compound & system & theory & remark & initial-state contribution to the Ga 1s binding energy shift from the average over Ga atoms in the defect-free film [eV] & initial-state contribution to the Ga 1s binding energy shift, referenced to the same atom with no defect present [eV] \\
\hline
amorphous InGaZnO4 of low density (5.53 g/cm³) & Ga atom (bonded to 4 O; 2.71 Å from the defect) at an O vacancy holding two H (charge 0; as two H on metals; the missing O was bonded to 1 In, 1 Ga and 1 Zn; nearest metals Zn at 2.6 Å, In at 2.6 Å, Ga at 2.7 Å, Zn at 2.9 Å and Zn at 3.2 Å) & r²SCAN & not checked against measurements; a learned potential made the glass; with the core hole its sign may differ & 0.41 & 0.37 \\